anatase-phase TiO2 doped with 1 Ti-site and 1 interstitial Zn per 8-formula-unit cell (lowest-energy configuration in the search, zero-stress geometry, symmetry P1, a ≤ b along the parent anatase axes, single-domain crystal at constant strain, 0 K) was studied in LDA (remark: the same calculation in r2SCAN+rVV10 missed its lab check; the cell is polar, so this may be a frozen ferroelectric's response), where its ΔD/(ε0 ΔE) along b between E = ±1 MV/cm equals 50.3, its electric-field-induced polarisation at 1 MV/cm along the stiffer of +b and −b equals 4.24 μC cm⁻², its energy stored per unit volume in a 1 MV/cm field along the stiffer of the ±b directions equals 2.11 J/cm³, its field-induced polarization at 1 MV/cm along b in the softer sense equals 4.49 μC cm⁻² and its b-axis energy storage density (ESD) at 1 MV/cm in the softer sense equals 2.28 J/cm³.

Within LDA, rutile TiO2 codoped with 1 Y_Ti and 1 Ta_Ti per 16 f.u. (single-domain Cm phase, lowest-energy configuration sampled, clamped at its stress-free lattice, 0 K, parent rutile axes ordered a ≤ b) (remark: the same calculation in r2SCAN+rVV10 missed its lab check; the rutile cell can't hold a distortion that may lower it; functionals disagree on how polar it is; the cell is polar, so this may be a frozen ferroelectric's response; undoped rutile TiO2 comes out much too soft) is found to have a ΔD/(ε0 ΔE) along b between E = ±1 MV/cm of 193, an electric-field-induced polarisation at 1 MV/cm along the stiffer of +b and −b of 16.58 μC cm⁻², an energy stored per unit volume in a 1 MV/cm field along the stiffer of the ±b directions of 6.80 J/cm³, a field-induced polarization at 1 MV/cm along b in the softer sense of 17.50 μC cm⁻² and a b-axis energy storage density (ESD) at 1 MV/cm in the softer sense of 7.29 J/cm³.